DFT (PBEsol) run on orthorhombic WMo2 (001) (space group Fmmm), 13.3 Å film finished: WF = 4.66 eV
revPBE run on ordered Mg0.75Cd0.25, (111)-oriented slab, about 8 Å thick, with Hg for the outermost Cd finished: WF = 3.25 eV